Simulation summary

- Mn2Ir (C2/m), at 6 GPa: PBEsol volume 11.5 Å³/atom
- tetragonal Ti₂Nb₂AgCu₅ (P4mm): r2SCAN volume 14.6 Å³/atom